Computed values

With r2SCAN, we obtain for an additional atom of silicon in Ni₂Al₃ (No. 164) (kick-out configuration on an Al site) (remark: not checked against measurements) a formation energy above that of the most favorable Si site, at the Ni-rich extreme where the formation energy of a native defect falls to zero of 1.07 eV, a formation energy above that of the most favorable Si site, at the Al-rich extreme where the formation energy of a native defect falls to zero of 0.44 eV and a formation energy above that of the most favorable Si site, for chemical potentials at the middle of their allowed range of 0.74 eV.